DFT results

Within our DFT code (r2SCAN), 4H-SiC, doped with 10^20.2 cm⁻³ Al, grown at 2200 °C with anion share 0.8 is found to have a log10 of the holes per cm³ of 19.77, a log10 of the solubility per cm³ of 20.62 and a supersaturation of -0.451 eV.

Within HSE06 defect energies in mass action, 4H-SiC, doped with 10^18.8 cm⁻³ Al, grown at 1950 °C with anion share 1 and 10^−1 bar of hydrogen (remark: hydrogen from H2 or its compound with the anion, whichever gives it the lower chemical potential) is found to have a log10 of the holes per cm³ of 17.65, a log10 of the compensating charge per cm³ of 13.99 and a supersaturation of -0.990 eV.

Within VASP (PBEsol), CuAlS2 containing 10^18.6 Be atoms/cm³, grown at 450 °C, anion richness 1 (0 = anion-poor, 1 = anion-rich) and copper share 0.5 is found to have a log10 of the holes per cm³ of 19.49, a log10 of the compensating charge per cm³ of 14.36 and a supersaturation of -0.273 eV.

zinc-doped AlSb containing 30 mol% GaSb, with a dopant concentration of 10^19.9 cm⁻³, after growth in 10^−3 bar of hydrogen at 575 °C and anion share 0 followed by annealing at 350 °C was studied in VASP (PBEsol with hybrid band edges), where its log10 of the holes per cm³ equals 19.81, its acceptor level equals 0.0267 eV, its log10 of the compensating charge per cm³ equals 18.7 and its supersaturation equals 0.210 eV.

Ge, doped with 10^19.92 cm⁻³ Ga, grown at 700 °C was studied in our DFT code (r2SCAN), where its log10 of the holes per cm³ equals 19.92, its log10 of the solubility per cm³ equals 20.82 and its supersaturation equals -0.600 eV.

Within VASP (PBEsol with hybrid band edges), CuI, doped with 10^15 cm⁻³ Se, grown at 250 °C with anion share 0.85 is found to have a log10 of the holes per cm³ of 18.97, a log10 of the compensating charge per cm³ of 16.99 and a supersaturation of -0.0612 eV.

ZnTe–CdTe alloy (10% CdTe) doped with As to 10^18.2 cm⁻³ and grown at 500 °C at anion share 0.4 was studied in our DFT code (r2SCAN), where its log10 of the holes per cm³ equals 18.05 and its supersaturation equals -0.397 eV.

GaP, doped with 10^19.22 cm⁻³ Be, grown at 650 °C with anion share 0.57 and 10^−1 bar of hydrogen, annealed at 550 °C was studied in VASP (PBEsol with hybrid band edges), where its log10 of the holes per cm³ equals 18.63, its acceptor level equals 0.0392 eV, its log10 of the solubility per cm³ equals 18.45 and its supersaturation equals 0.138 eV.

Within our DFT code (r2SCAN), ZnSe with Li impurities at 10^17.7 cm⁻³, grown at 1000 °C under conditions corresponding to 1 on a scale from anion-poor (0) to anion-rich (1) is found to have a log10 of the holes per cm³ of 18.13, a log10 of the compensating charge per cm³ of 15.32 and a supersaturation of -1.12 eV.

GaSe, doped with 10^18.5 cm⁻³ Cd, grown at 900 °C with anion share 0.7 was studied in our DFT code (r2SCAN), where its log10 of the holes per cm³ equals 17.86, its acceptor level equals 0.124 eV, its log10 of the compensating charge per cm³ equals 15.62 and its supersaturation equals 0.0125 eV.

CuScO2, doped with 10^18.3 cm⁻³ Mg, grown at 600 °C with anion share 0.2 and copper share 0.5 and 10^−1.5 bar of hydrogen, annealed at 600 °C was studied in VASP (PBEsol with hybrid band edges) (remark: hydrogen from H2 or its compound with the anion, whichever gives it the lower chemical potential), where its log10 of the holes per cm³ equals 17.48, its log10 of the compensating charge per cm³ equals 16.86 and its supersaturation equals -0.254 eV.

Within VASP (PBEsol with hybrid band edges), SnS, doped with 10^18.35 cm⁻³ Na, grown at 250 °C with anion share 1 and 10^−2 bar of hydrogen, annealed at 250 °C (remark: hydrogen from H2 or its compound with the anion, whichever gives it the lower chemical potential) is found to have a log10 of the holes per cm³ of 18.37 and a supersaturation of -0.253 eV.